DFT results

- monoclinic CsCuAs (010) in No. 12, 6.2-Å-thick slab: HSE06 hybrid DFT (remark: doubtful: this k-mesh is coarse for a metal) valence band maximum below the vacuum level 3.24 eV
- rhombohedral GeAs2Te4 in No. 166, free-standing 2D crystal, thickness of 2 layers: TASK valence band maximum below the vacuum level 4.55 eV
- rhombohedral BaBi2O4 in No. 166, free-standing 2D crystal, 1 ML: HSE06+D3 valence band maximum below the vacuum level 5.04 eV
- rhombohedral CaHgBr2 (11-20) in No. 166, 10.4-Å-thick slab: DFT (PBEsol) valence band maximum below the vacuum level 5.05 eV
- LiDySe2 in R-3m, (11-20) surface, 4.0 Å film: PBEsol+SOC valence band maximum below the vacuum level 4.97 eV
- KLi2LuSb2 in P-3m1, (11-20) surface, 11.5 Å film: DFT (PBEsol) valence band maximum below the vacuum level 3.56 eV
- tetragonal BaSe2S (100) in No. 113, 3.5-Å-thick slab: DFT (PBEsol) valence band maximum below the vacuum level 4.31 eV
- cubic FeSeS (001) in No. 198, 13.8-Å-thick slab: r2SCAN meta-GGA valence band maximum below the vacuum level 5.16 eV